Simulation summary

| compound | method | remark | adsorption energy at the step's foot, from the free atom (negative if bound) [eV] |
|---|---|---|---|
| isolated Zn adatom at the B-type step (triangular microfacet) on Al(111) | RPBE | the same calculation in r2SCAN+rVV10 missed its lab check on metal adatoms | -0.761 |